{"formula": "SrCa₂NAs", "sg": "P4/mmm", "case": "on the lattice of SrCa2NSb", "xc": "HSE12", "calculated bandgap [eV]": 1.28}
{"formula": "AlSiTe₃", "sg": "C2/m", "case": "+1% biaxial strain in the (001) plane", "xc": "r2SCAN+rVV10", "E_strain [meV atom⁻¹]": 2.297, "average of the two in-plane principal stresses (tension taken as positive) [GPa]": 1.226}
{"formula": "Hf₂Nb₂Zn", "sg": "I4/mmm", "xc": "r2SCAN+SOC", "heat of formation [eV/atom]": -0.11}
{"formula": "PdPb2", "sg": "I4/mcm", "case": "on the lattice of PdIn2", "xc": "HSE12s", "softest optical mode frequency at q = 0 (negative if unstable) [cm-1]": 65.09}
{"formula": "AlIn3Te8", "sg": "Cm", "xc": "r2SCAN+D3(BJ)", "average Te-site bond length (first coordination sphere) [angstrom]": 2.838}
{"formula": "Si", "sg": "Ia3̄", "case": "-1% biaxial strain in the (001) plane", "xc": "MS2", "calculated bandgap [eV]": 0.00, "measured": "unstrained Si (BC8, Ia-3): band gap 0.03 eV (direct)"}
{"formula": "Ta2Mn", "sg": "P21/m", "xc": "PBEsol", "elastic-constant Debye temperature TD [K]": 257.3}
{"formula": "Rb₂TiBr₂Cl₄", "sg": "I4/mmm", "xc": "PBEsol", "transverse elastic wave velocity in the polycrystal [km/s]": 1.429, "elastic-constant Debye temperature TD [K]": 154.9}
{"formula": "Be₂Zn₂TeS₃", "sg": "Cm", "xc": "PBEsol", "softest optical mode frequency at q = 0 (negative if unstable) [cm-1]": 70.49}
{"formula": "AlBiO₄", "sg": "Cmmm", "xc": "PBEsol", "heat of formation [eV/atom]": -1.78}
{"formula": "SrIn₂P₂", "sg": "P6₃/mmc", "xc": "optB86b-vdW", "remark": "doubtful: it includes the strain energy of another functional's geometry", "heat of formation [eV/atom]": -0.63}
{"formula": "SrCa₃S₄", "sg": "P4/mmm", "xc": "r2SCAN+D3(BJ)", "calculated bandgap [eV]": 2.79}